First-principles data

1. amorphous multicomponent oxide with In, Ga and Zn cations in a mole ratio of 2:3:1, Ga atom (neighbours O at 1.83, 1.86 and 1.89 Å; H at 1.62 Å; nearest metal Ga at 2.81 Å; 1.62 Å from the defect) at an O vacancy holding one H (charge -1; as H on metal; the missing O was bonded to 2 In, 1 Ga and 1 Zn; nearest metals In at 1.5 Å, In at 1.8 Å, In at 2.6 Å, In at 2.8 Å and Ga at 3.4 Å): HSE06 on r2SCAN geometries (remark: such values missed their lab check; a learned potential made the glass; metals trap two of the electrons, and in HSE06 such forms are almost never as stable as charge +1) C_Q(⁷¹Ga) 15.7 MHz, η (EFG) 0.82
2. vitreous Nb2O5, one He atom, at the top of the barrier for crossing a ring of 5 Nb and 5 O at one periodic cell's bottleneck, centred 2.15 Å from the nearest atom of the undisturbed structure, closest gas–glass contact He–O 2.26 Å: r2SCAN+rVV10 (remark: a learned potential made the glass) rigid-host harmonic ω_max of the guest 510 1/cm, 2nd highest harmonic eigenfrequency of the guest with the glass immobilised 370 1/cm
3. Ti + Mo system (two neutral atoms in free space), lowest-energy state found, with respect to the isolated atoms: scalar-relativistic Hartree-Fock (remark: not checked against measurements) pair potential V(r) at r = 2 Å 3.298 eV
4. Mo in Im-3m, randomly placed interstitial B atoms, 3.0 per 100 lattice sites, atoms at rest, averaged over directions: PBEsol + Kubo-Greenwood (remark: not checked against measurements) electrical resistivity in the T → 0 limit 16.3 micro-ohm cm, residual resistivity per unit defect concentration 5.4 μΩ cm per % of sites
5. TaSi2 in P6222, Ta migration by the vacancy mechanism, self-diffusion, rich limits set by the pure elements or spontaneous vacancies, ignoring other compounds: optB86b-vdW on r2SCAN geometries (remark: the same calculation in r2SCAN missed its lab check; diffusion in real samples may be far faster) Q with thermal equilibrium vacancies (Ta-rich limit) 8.47 eV, Q with thermal equilibrium vacancies (Si-rich limit) 7.11 eV
6. ruthenium aluminide in Pm-3m, no. 221, Al monovacancy (VAl): PBEsol + dilute-defect thermodynamics (remark: the same calculation in r2SCAN missed its lab check on diffusion in compounds; uses lower magnetic states in which it wasn't relaxed) E_f^eff (300 °C, stoichiometric) 3.43 eV, apparent activation energy of defect formation at 300 °C for a 0.2 at.% Al excess 4.00 eV, apparent activation energy of defect formation at 300 °C for a 0.2 at.% Ru excess 2.86 eV
7. amorphous Si3N4 surface with 4.3 NH2 nm⁻² and 4.3 NH nm⁻², Mo(CO)6 adsorbed on a full inhibitor layer of HCOOH (bound by HCOOH + NH2* → CHO2* + NH3; 4.3 per nm²), cell footprint 1.16 nm²: ωB97M-V//r2SCAN+rVV10 (remark: not checked against measurements; one patch of a glass that a learned potential made; the slab has a lower form) molecular ΔE_ads (negative for binding) -0.62 eV
8. gas-phase reaction B(OiPr)3 + NH3 → B(NH2)(OiPr)2 + iPrOH: transition-state theory on CCSD(T)//PBE0-D3(BJ) (remark: not checked against measurements; the barrier from the reactants' complex may be much higher) common logarithm of the pseudo-unimolecular rate constant in s⁻¹ at 200 °C with the co-reactant at 100 Pa -10.5, common logarithm of the pseudo-unimolecular rate constant in s⁻¹ at 300 °C with the co-reactant at 100 Pa -8.3, common logarithm of the pseudo-unimolecular rate constant in s⁻¹ at 400 °C with the co-reactant at 100 Pa -6.7
9. a-Ga-Zn-O (cation ratio Ga:Zn = 1:1), O atom (bonded to 2 Ga and 2 Zn; to 2 Ga and 1 Zn without the defect; 2.87 Å from the defect) at an O vacancy holding one H (charge +1; as H on metal; the missing O was bonded to 1 Ga and 3 Zn; nearest metals Zn at 1.7 Å, Zn at 1.8 Å, Zn at 2.6 Å, Ga at 3.2 Å and Ga at 3.2 Å): LAK on r2SCAN geometries (remark: such values missed their lab check; a learned potential made the glass; includes a lasting rearrangement of the glass) ¹⁷O NMR quadrupolar coupling parameter C_Q -4.18 MHz
10. the transition state of the gas-phase ligand exchange Ru(C2H5)Cp(CO)2 + AlH3 → RuHCp(CO)2 + AlH2(C2H5), singlet path: ωB97X-D3(BJ) imaginary frequency magnitude 453 1/cm, length of the additional Ru-Al bond between the two reactants 2.93 Å, MBO(Ru–Al) for the additional bond between reactants 1 and 2 0.24, q_Hirshfeld (first reactant fragment) 0.39 e
11. 1.0×10²¹ cm⁻³ B-doped SiC (polytype 4H, P63mc, C-site dopant fraction 2.08%), neutral dopant in a periodic supercell, quasi-cubic site with 4 Si neighbors, undoped r2SCAN lattice parameters, 3m site symmetry, without SOC: r2SCAN (remark: not checked against measurements; another form is close in energy, and other methods may prefer it; one dopant per cell can't show mixed charge states) number of mobile holes per impurity atom 1
12. one Pt atom on free-standing graphene with a single C vacancy under 4% biaxial tensile strain, adatom at its binding site: r2SCAN+rVV10 Bader charge on the Pt atom 0.36 e, Pt magnetic moment (Hirshfeld) 0.00 Bohr magnetons, total magnetisation 0 Bohr magnetons, shortest platinum–carbon distance 1.91 Å
13. diamond cubic silicon in Fd-3m, no. 227, Mn interstitial (Mn_i), charge +2, spin 5/2, about Td symmetry, nucleus: Si with 4 Si at 2.35 to 2.36 Å, 5.96 Å from the atom with the most spin, mean of 12 alike: HSE06 Voronoi atomic spin population ρ 0.004 electrons, l = 1 component of the spin population in the atom's PAW sphere 0.002 electrons
14. gas-phase bond fission of TaF2Cl3 yielding TaF2Cl2 + Cl: CCSD(T)//ωB97X-D3(BJ) (remark: not checked against measurements) bond dissociation energy D_0 4.00 eV
15. C5H6(a) → C5H5(a) + H(a) on HfN(100) (Hf/N-terminated): rev-vdW-DF2 (remark: the program warned about an electronic state) r(C···H) of the scissile bond in the transition structure 1.68 Å, ν_imag of the transition state (magnitude, slab frozen) 865 1/cm, net QTAIM charge on the adsorbate in the transition state -1.18 e, ZPE correction to the forward barrier -0.14 eV
16. bare tungsten(110), reaction HfCl4 → HfCl3* + Cl* at a full inhibitor layer of C6H6 (bound by C6H6 → C6H5* + ½ H2; 2.7 per nm²), in-plane cell area 1.48 nm², pressure of the gas 10 Pa: transition-state theory on rev-vdW-DF2//r2SCAN+rVV10 (remark: not checked against measurements; from a constrained structure, not a true saddle; the top may be a constrained point on the way into the layer; with estimated vibrations) Arrhenius activation energy E_a with the adsorbed state as initial state, T = 250 °C 0.24 eV, log10(k/s⁻¹) from the adsorbed state at 250 °C 10.8, log10 of the reverse rate constant in s⁻¹ at 250 °C 12.2, base-10 logarithm of the per-site forward rate in s⁻¹ at 250 °C, assuming no reverse reaction 1.1
17. reaction in which H2O2 in water oxidizes the silicon–germanium bond of the SiGe model cluster SiH(SiH3)2-GeH3, 3 more waters included explicitly, 1 mol dm⁻³ etchant, oxidation proceeds stepwise: ωB97M-V/SMD//B3LYP-D4 (remark: this method missed its lab check; ωB97M-V's barriers for Ge and SiGe are far above those from measured etch rates) Gibbs free energy barrier at 25 °C (largest rise from the reactants or any preceding minimum) 137.7 kJ mol⁻¹, log10(k_Eyring/s⁻¹) per bond at 25 °C with 1 mol/L etchant -11.3, log_10 of the per-bond second-order Eyring rate constant (M⁻¹ s⁻¹) at 25 °C in the dilute limit -11.3
18. α-calcium fluoride, Si on the Ca site (SiCa), μ_i = μ_i(pure element) for every species: rev-vdW-DF2 with HSE06 band edges (remark: not checked against measurements) formation energy (E_F = E_g/2) 4.82 eV, lowest-formation-energy charge state at midgap 2 e
19. dissociation of adsorbed RhO2 into adsorbed RhO and O on Rh(211): rev-vdW-DF2 r(Rh···O) of the scissile bond in the transition structure 2.49 Å, ν_imag of the transition state (magnitude, slab frozen) 184 1/cm, net QTAIM charge on the adsorbate in the transition state -1.16 e, ZPE correction to the forward barrier -0.02 eV
20. OsAl in Pm-3m, no. 221, Os self-interstitial (Os_i), most stable open-site configuration found, dumbbells excluded: r2SCAN ΔV_rel, 108-site supercell 28.5 Å3, net atomic charge of interstitial Os from Bader analysis -1.50 e
21. short-circuited VN(111)/Hf0.5Zr0.5O2(001)/VN(111) capacitor with a polar Pca2_1 film and N-terminated electrodes, 8 cation planes thick, ordered alloy, rock-salt VN strained to fit the film, abrupt single-domain model, polarization counted from cubic fluorite, planes counted from the interface that the polarization points away from: r2SCAN+rVV10 (remark: not checked against measurements; an electrode reconstructed) g(E_F) for cation layer 7 0.0013 per eV per cation, g(E_F) for cation layer 8 0.024 per eV per cation
22. a-InGaZnO4 model prepared by cooling at 3 K/ps, O atom (bonded to 2 In, 1 Ga and 1 Zn; 2.51 Å from the defect) at interstitial H (charge -1; as a hydroxyl; nearest metals Zn at 2.3 Å, Ga at 2.3 Å, In at 2.5 Å, Ga at 2.8 Å and In at 2.8 Å): r2SCAN (remark: such values missed their lab check; a learned potential made the glass; it may ionize in a larger cell; metals trap two of the electrons, and in HSE06 such forms are almost never as stable as charge +1; the sign means little, as η is near 1) ¹⁷O NMR quadrupolar coupling parameter C_Q 2.85 MHz, η (EFG) 0.98
23. zincblende boron phosphide in F-43m, no. 216, Si on the P site (SiP): DD-RSH-CAM (remark: this charge state isn't settled) nearest-neighbour Si–B distance, charge state +1 1.98 Å, distance of the Si atom from the lattice site, charge +1 0.04 Å
24. the gas-phase dissociation AlHI → AlI + H: r2SCAN-D4//ωB97X-D3(BJ) (remark: not checked against measurements) bond dissociation energy D_0 1.80 eV
25. a-Ga-Zn-O (cation ratio Ga:Zn = 5:1), Ga atom (bonded to 4 O and 1 H; to 4 O without the defect; 1.72 Å from the defect) at interstitial H (charge -1; as H on metal; nearest metals Zn at 1.7 Å, Ga at 1.7 Å, Zn at 3.1 Å, Ga at 3.2 Å and Zn at 3.2 Å): LAK on r2SCAN geometries (remark: such values missed their lab check; a learned potential made the glass; usually not the lowest form at this charge; includes a lasting rearrangement of the glass) C_Q(⁷¹Ga) -13.1 MHz
26. Rh single atom on pristine 1T-phase ZrS2 monolayer, free-standing, at the saddle point for penetration through the sheet: r2SCAN+rVV10 out-of-plane distance from the center plane of the sheet 0.05 Å, Bader charge on the Rh atom -0.05 e, Rh magnetic moment (Hirshfeld) 0.20 Bohr magnetons, total magnetisation 1 Bohr magnetons, shortest rhodium–sulfur distance 2.38 Å, shortest rhodium–zirconium distance 2.50 Å
27. SiOₓ glass (x = 1.5, simulated as Si44O66), reaction Si-Si + NH3 → Si-NH2 + H-Si of one molecule with one Si-Si bond, breaking one 2.42 Å bond picked to give a low-energy transition state, where the target Si bonds to 2 O and 2 Si and the outgoing Si to 2 O and 2 Si, making angles of 102°, 111° and 117° with the bond being broken: rev-vdW-DF2 on r2SCAN+rVV10 geometries (remark: barely checked against measurements; the glass is a bond-switching model; probably about 0.2 eV too low, to judge by coupled cluster on molecules) transition-state energy relative to the gas-phase molecule and pristine glass 0.92 eV, barrier to reaction from the molecule's energetically most favourable state beside the bond 1.12 eV
28. As substituting for Si at the coincidence interface of C54 TiSi2(001) with Ti-terminated TiN(111), one solute per 1.38 nm² of interface, 7:19 surface-cell match, rotation angle 4.2°, TiN under -3.1% and -3.6% in-plane strain, a shortest, c longest: RPBE (remark: the same calculation in r2SCAN missed its lab check; an idealized interface, with no sites tried inside the TiN; the host has moments that may be an artifact; the interface was relaxed in a higher electronic state; the conductor would break within itself first) Rice-Wang embrittlement energy per solute atom, signed negative for embrittlers and positive for cohesion enhancers, solute ending up on the TiSi2 fracture surface -0.46 eV
29. one Na adatom on Stone-Wales-defective free-standing graphene, adatom at its binding site: r2SCAN+rVV10 Bader charge on the Na atom 0.92 e, shortest sodium–carbon distance 2.56 Å
30. rutile-structured TiO2 with 1 gallium substituted for titanium and 1 interstitially incorporated hydrogen per 8 formula units, lowest-energy config. found, stress = 0, SG P1, ideal rutile axes, a ≤ b: PBEsol on r2SCAN+rVV10 geometries (remark: not checked against measurements) mean Z*_aa(O) -2.81 e, average Born effective charge of O along the b axis -2.87 e, ⟨Z*_cc⟩ of O -3.35 e, mean Z*_aa(H) 0.76 e, average Born effective charge of H along the b axis 0.58 e, ⟨Z*_cc⟩ of H 0.44 e
31. polar Pca2₁ phase of ZrO2 with 12.5 cat.% Y and 12.5 cat.% Nb, stress-free, one Zr24Y4Nb4O64 SQS, homogeneous ferroelectric reversal along the tetragonal-mediated path: LDA (remark: not checked against measurements) energy barrier for polarization reversal 24.9 meV per formula unit, ΔE between final and initial polarization states, E_final − E_initial, with dopants kept on their original sites -1.8 meV per formula unit, half the switched polarization along c 55.8 μC cm⁻²
32. O-vacancy defect near the interface of an amorphous Al2O3 film on amorphous InGaZn4O7, 0.2 Å into the a-Al2O3 from interface 1: HISS (remark: one site in one model; a metastable level in HSE06; a nearby site is lower; a lower state of another sort isn't counted; a lower structure may be missing; the same calculation in HSE06 missed its lab check) defect level (+2/+1) above E_V of a-InGaZn4O7 3.36 eV